- CuScBaTe3 (P2_1/m, no. 11), (110)-oriented surface, thickness t = 7.6 Å: DFT-PBEsol EA 3.19 eV
- Cs2Sb (Pnma, no. 62), (110)-oriented surface, thickness t = 8.8 Å: DFT-HSE06 EA 1.25 eV
- strontium arsenide (Immm, no. 71), (010)-oriented surface, thickness t = 11.9 Å: sX-LDA EA 2.86 eV
- In3Ga3SSe5, sheet: DFT-r2SCAN (remark: doubtful) EA 4.12 eV
- TlHBr2 (I4/mcm), (100) surface, 3.7 Å film: DFT-HSE06 EA 2.97 eV
- Ti2HfGeO8 (Immm, no. 71), (010)-oriented surface, thickness t = 9.7 Å: DFT-PBEsol EA 5.85 eV
- HgSnS2 (R-3m, no. 166), (11-20)-oriented surface, thickness t = 5.4 Å: DFT-r2SCAN EA 4.42 eV
- Bi2BaO6 (Fddd, no. 70), (010)-oriented surface, thickness t = 8.1 Å: DFT-HSE06 EA 4.61 eV
- La2AsSb (P6_3/mmc, no. 194), (11-20)-oriented surface, thickness t = 4.4 Å: DFT-HSE06 EA 2.84 eV
- ZrCu2Rb2S4 (C2/m, no. 12), (010)-oriented surface, thickness t = 3.8 Å: MVS EA 1.69 eV
- Ag5F3Br2 (C2/m), (100) surface, 20.6 Å film: DFT-r2SCAN EA 5.37 eV
- SrBa2S3 (Immm, no. 71), (001)-oriented surface, thickness t = 13.2 Å: DFT-HSE06 EA 1.30 eV
- CsLiPbSe2, (001) film, about 10 Å thick (on the ordered crystal's own axes): DFT-PBEsol EA 2.31 eV
- Al3InP2Sb2 (R3m, no. 160), (11-20)-oriented surface, thickness t = 10.5 Å: vdW-DF2 EA 4.39 eV
- beta-B2O3 (Cmc21), (010) surface, 9.2 Å film: DFT-PBEsol EA 1.52 eV
- ZrHfS2Se2 (C2/m, no. 12), two-dimensional crystal, number of layers: 3: r²SCAN+D3(BJ) EA 5.20 eV